Task: estimate the HSEsol result for the (110) surface of Mg2Nb2O7 (space group C2/m) (10.4 Å film).
Answer: computed band gap 4.8 eV

Q: What does DFT-HSE06 give for SrRhCoSi₂ (space group I4̄m2, #119)?
A: The computed band gap is 0.0 eV.

Task: estimate the DFT-HSE06 result for a Nb₈Mn(100) slab (space group I4/mmm, #139) (14.5 Å thick layer).
Answer: computed band gap 0.0 eV

Q: What does HISS+SOC give for a K₂PdS₂(010) slab (space group Cmc2₁, #36) (22.9 Å thick layer)?
A: The computed band gap is 1.8 eV.